Computed values

crystal	case	functional	remark	result
isolated system of one neutral manganese atom and one neutral arsenic atom	putative electronic ground state	scalar-relativistic r2SCAN	-	energy of the next electron configuration found above the lowest (2 Å apart) 0.55 eV; energy of the next electron configuration found above the lowest (2.2 Å apart) 0.47 eV
vapor-phase conversion of SiH₂I₂ and Zn(C₂H₅)₂ into SiH₂ICH₂CH₃ and Zn(C₂H₅)I by exchange of ligands	-	PBE0-D3(BJ)//ωB97X-D3(BJ)	not checked against measurements	activation enthalpy at 298 K (from separated reactants, singlet path) 49.1 kJ/mol